DFT results

Crystal; Method; Remark; Binding energy [meV/Å²]; Spacing [Å]; Interface dipole [eV]
BiTeI/MoSe2 heterobilayer; r2SCAN+rVV10; -; 13.30; 3.624; -0.014
BiBrTe/HfSe2 heterobilayer; r2SCAN+rVV10; -; 12.57; 3.569; -0.068
MoSTe on WSeS; r2SCAN+rVV10; -; 18.01; 3.639; -0.117
PtTeS/PtSeTe heterobilayer; r2SCAN+rVV10; unreliable, as it has next to no gap; 16.35; 3.387; 0.568
PtSTe/phosphorene heterobilayer; r2SCAN+rVV10; -; 18.52; 3.627; -0.153
phosphorene/TiNBr heterobilayer; r2SCAN+rVV10; unreliable, as it has next to no gap; 14.29; 3.484; -0.541
GeBi2Te4 on SnSe2; r2SCAN+rVV10; -; 13.78; 3.523; -0.149
PtS2 on MoSi2N4; r2SCAN+rVV10; -; 17.63; 3.312; 0.145